IrO₅Ta (space group Cc) by DFT-r2SCAN -> shear modulus G 86 GPa, elastic modulus 216 GPa
Co₄Li₂NaSc₅ (space group P4/mmm) by DFT-r2SCAN -> shear modulus G 27 GPa, elastic modulus 67 GPa
Ge₆Ni₆Pd₅ (space group Amm2) by DFT-r2SCAN -> shear modulus G 51 GPa, elastic modulus 139 GPa
MgGeP2 (space group I-42d) by r2SCAN+rVV10 -> shear modulus G 34 GPa, elastic modulus 89 GPa
BaCuDySe₃ (space group Cmcm) by r2SCAN+rVV10 -> shear modulus G 30 GPa, elastic modulus 75 GPa
IrNi₄₅Te₃₂ (space group Pm) by DFT-r2SCAN -> shear modulus G 38 GPa, elastic modulus 97 GPa
Cu₂Se₄W (space group I4̄2m) by r2SCAN+rVV10 -> shear modulus G 19 GPa, elastic modulus 48 GPa
F₆InTa (space group R3̄) by DFT-r2SCAN -> shear modulus G 8 GPa, elastic modulus 21 GPa
Hf2TaC3 (space group I4/mmm) by DFT-r2SCAN -> shear modulus G 219 GPa, elastic modulus 519 GPa
Be₃MgSe₂Te₂ (space group Pmn2₁) by r2SCAN+rVV10 -> shear modulus G 32 GPa, elastic modulus 83 GPa
Al₆CaY₂ (space group I4₁/amd) by DFT-r2SCAN -> shear modulus G 59 GPa, elastic modulus 141 GPa
CePt₃ (space group Pm3̄m) by DFT-r2SCAN -> shear modulus G 69 GPa, elastic modulus 185 GPa
CaMoO₂₄Y₁₂Zr₂ (space group P1̄) by DFT-r2SCAN -> shear modulus G 61 GPa, elastic modulus 159 GPa
CaMgO₆PbTe (space group P2₁) by r2SCAN+rVV10 -> shear modulus G 72 GPa, elastic modulus 185 GPa
F₂O₄SbTa (space group P3̄m1) by DFT-r2SCAN -> shear modulus G 43 GPa, elastic modulus 103 GPa
Bi₂CuLa (space group P4/nmm) by r2SCAN+rVV10 -> shear modulus G 27 GPa, elastic modulus 71 GPa
C₁₀CaThY₆ (space group Pm) by DFT-r2SCAN -> shear modulus G 51 GPa, elastic modulus 131 GPa
Y6Ni3Rh3Bi4Sb2 (space group Pmm2) by DFT-r2SCAN -> shear modulus G 44 GPa, elastic modulus 114 GPa
MoNbS (space group P4/nmm) by r2SCAN+rVV10 -> shear modulus G 73 GPa, elastic modulus 177 GPa
Mg₄NbRh₄Zn (space group Cmmm) by DFT-r2SCAN -> shear modulus G 64 GPa, elastic modulus 158 GPa
Ga₅SbSe₁₆Zn₆ (space group P4̄) by r2SCAN+rVV10 -> shear modulus G 26 GPa, elastic modulus 67 GPa
MoN₂Ta (space group P6₃/mmc) by DFT-r2SCAN -> shear modulus G 260 GPa, elastic modulus 628 GPa
CoIrSi (space group Pnma) by DFT-r2SCAN -> shear modulus G 100 GPa, elastic modulus 265 GPa
BaN₂Sn (space group P2₁2₁2₁) by r2SCAN+rVV10 -> shear modulus G 39 GPa, elastic modulus 103 GPa
TaTe₂ (space group P1̄) by r2SCAN+D4 -> shear modulus G 18 GPa, elastic modulus 44 GPa
MgO₃₂Si₁₆ (space group P2/m) by DFT-r2SCAN -> shear modulus G 21 GPa, elastic modulus 47 GPa
La3Ge2 (space group R-3) by DFT-PBEsol -> shear modulus G 22 GPa, elastic modulus 57 GPa
IrMg₂Si (space group P6₃/mmc) by DFT-r2SCAN -> shear modulus G 77 GPa, elastic modulus 190 GPa
Au₂LiNZr₃ (space group Fd3̄m) by DFT-r2SCAN -> shear modulus G 59 GPa, elastic modulus 155 GPa
Mg₂Si₂TeY₂ (space group R3̄m) by r2SCAN+rVV10 -> shear modulus G 47 GPa, elastic modulus 113 GPa
Ga₂Ni (space group Fm3̄m) by DFT-r2SCAN -> shear modulus G 43 GPa, elastic modulus 115 GPa
BaSrC3 (space group Cm) by r2SCAN+rVV10 -> shear modulus G 25 GPa, elastic modulus 66 GPa